At the r2SCAN level, RbKCdO2 (space group I4mm) shows a formation energy of -1.22 eV per atom.
According to HSE06, trigonal CdSeSn (space group P3m1) has a formation energy of -0.19 eV per atom.
At the SevenNet-l3i5 (machine-learned potential) level, tetragonal CuHfSn (space group P4/nmm) (remark: doubtful: it relaxed to a cell whose proportions differ from the given one's by over 8%) shows a volume of 18.9 Å³ per atom.
According to SOGGA11, tetragonal Ag₂LiS₄Sb (space group I4̄) (+0.5% uniaxial strain along [110]) has an energy relative to the unstrained cell of 0.020 meV/atom and a uniaxial stress, positive in tension of 0.188 GPa.
According to LDA (VWN), cubic GaHfRhRu (space group F4̄3m) (+4.5% biaxial strain in the (001) plane, other dimensions held) has a calculated band gap of 0.00 eV.
According to r2SCAN, tetragonal Cu₂GeLaSi (space group I4mm) has a density of states within about 0.2 eV of the Fermi level of 0.277 states/eV per atom, a Drude plasma energy (mean over directions) of 4.940 eV, a Drude plasma energy (in the basal plane) of 4.898 eV, a Drude plasma energy (along c) of 5.021 eV, a resistivity times mean free path, ρλ (mean over directions) of 15.62 10⁻¹⁶ Ω m² and a resistivity times mean free path, ρλ (in the basal plane) of 16.86 10⁻¹⁶ Ω m².
According to r2SCAN, monoclinic CFSr (space group C2/m) (remark: without LO-TO splitting) has a highest zone-center phonon frequency of 1931 cm⁻¹.
At the HLE17 level, trigonal HfSSe₇Sn₃ (space group P3m1) (+1.2% biaxial strain in the (0001) plane) shows a calculated band gap of 0.87 eV.
According to r2SCAN, fluorite-type nickel disilicide (+2% biaxial strain in the (001) plane) has a resistivity at 300 K of 11.5 μΩ cm. As measured, unstrained NiSi2 (Fm-3m) has a resistivity of 50 μΩ cm.
According to HSE06, monoclinic Cu₂Ga₂MgS₅ (space group Cm) has a highest zone-centre vibration of the computed cell of 406.3 cm⁻¹.
According to RPA@r2SCAN, TiV3C2N2 (space group I4/mmm) has a formation energy of -0.92 eV per atom.
At the rVV10 level, monoclinic AsInS₃ (space group C2/m) shows a lowest optical phonon at the zone centre (negative if imaginary) of -104.9 cm⁻¹.
At the HSE06 level, tetragonal As₂O₂Se (space group I4/mmm) shows a formation energy of -0.34 eV per atom.
According to DD-r2SCANH, RbLiCd3O4 (space group Cm) has a calculated band gap of 2.88 eV.
According to r2SCAN+rVV10, trigonal Hf₂PtSe₈Sn (space group P3m1) has a mean electron effective mass of 0.46 electron masses.
At the PET-MAD-S 1.6 (machine-learned potential) level, triclinic ordered Al₀.₂In₀.₈P₀.₈Sb₀.₂ (space group P1) shows a volume of 26.2 Å³ per atom.
At the PET-MAD-S 1.6 (machine-learned potential) level, rhombohedral Ag₂Cl₆KY (space group R3̄) shows a volume of 30.1 Å³ per atom.
At the PBEsol level, tetragonal CuIr (space group P4/nmm) (on the lattice of AgCu) shows a resistivity times mean free path, ρλ (in the basal plane) of 10.30 10⁻¹⁶ Ω m² and a resistivity times mean free path, ρλ (along c) of 12.46 10⁻¹⁶ Ω m².
According to PBEsol, trigonal CdI₆InTl (space group P312) has an elastic Debye temperature of 99.76 K.
At the PBEsol level, trigonal Cd₄HgS₆Zn (space group P3m1) (remark: doubtful) shows a mean electronic relative permittivity of 7.015 and a long-wavelength refractive index (mean over directions) of 2.649.
According to BLYP, rhombohedral PtRh (space group R3̄m) has a density of states within about 0.2 eV of the Fermi level of 2.001 states/eV per atom and a mean Fermi velocity of 3.684 10⁵ m/s.
According to HSE06, trigonal ordered Hg₀.₅Zn₀.₅S (space group P3m1) has a calculated smallest direct gap of 1.533 eV.
According to DD-RSH-CAM, thortveitite-type scandium pyrogermanate (+3% biaxial strain in the (100) plane) has a calculated band gap of 7.75 eV.
At the rev-vdW-DF2 level, rhombohedral ordered PbGe₀.₇₅Sn₀.₂₅ (space group R3m) shows a formation energy of 0.23 eV per atom.